Q: What does r2SCAN meta-GGA give for BaNiSn2 (space group Cmmm)?
A: The states at the Fermi level per eV per atom of its element (Ba 5d) is 0.53, the states at the Fermi level per eV per atom of its element (Ni 3d) is 0.70, the states at the Fermi level per eV per atom of its element (Sn 5s) is 0.065 and the states at the Fermi level per eV per atom of its element (Sn 5p) is 0.43.

Q: What does r2SCAN meta-GGA give for F9 Fr1 Hg3 (space group No. 191)?
A: The states at the Fermi level per eV per atom of its element (Hg 5d) is 0.47 and the states at the Fermi level per eV per atom of its element (F 2p) is 0.28.

Task: estimate the r2SCAN meta-GGA result for Ge3 Nd2 Zn6 (space group No. 189).
Answer: states at the Fermi level per eV per atom of its element (Nd 5d) 0.29, states at the Fermi level per eV per atom of its element (Zn 3d) 0.004, states at the Fermi level per eV per atom of its element (Ge 4s) 0.010 and states at the Fermi level per eV per atom of its element (Ge 4p) 0.063

Task: estimate the r2SCAN meta-GGA result for Mn6 Pt1 Ru1 (space group No. 123).
Answer: states at the Fermi level per eV per atom of its element (Mn 3d) 0.33, states at the Fermi level per eV per atom of its element (Ru 4d) 0.47 and states at the Fermi level per eV per atom of its element (Pt 5d) 0.11

Task: estimate the r2SCAN meta-GGA result for Au6 Bi1 Ge2 (space group No. 12).
Answer: states at the Fermi level per eV per atom of its element (Au 5d) 0.098, states at the Fermi level per eV per atom of its element (Ge 4s) 0.087, states at the Fermi level per eV per atom of its element (Ge 4p) 0.46, states at the Fermi level per eV per atom of its element (Bi 6s) 0.022 and states at the Fermi level per eV per atom of its element (Bi 6p) 0.58

Q: What does r2SCAN meta-GGA give for Mo1 Pt2 Rh1 (space group No. 25)?
A: The states at the Fermi level per eV per atom of its element (Mo 4d) is 0.99, the states at the Fermi level per eV per atom of its element (Rh 4d) is 0.61 and the states at the Fermi level per eV per atom of its element (Pt 5d) is 0.47.

Task: estimate the r2SCAN meta-GGA result for Cr1 Fe2 Mn1 N1 (space group No. 123).
Answer: states at the Fermi level per eV per atom of its element (Cr 3d) 0.91, states at the Fermi level per eV per atom of its element (Mn 3d) 0.41, states at the Fermi level per eV per atom of its element (Fe 3d) 1.46 and states at the Fermi level per eV per atom of its element (N 2p) 0.081

Q: What does r2SCAN meta-GGA give for Lu2 Ru3 Si5 (space group No. 128)?
A: The states at the Fermi level per eV per atom of its element (Lu 5d) is 0.26, the states at the Fermi level per eV per atom of its element (Lu 4f) is 0.002, the states at the Fermi level per eV per atom of its element (Ru 4d) is 0.30 and the states at the Fermi level per eV per atom of its element (Si 3p) is 0.12.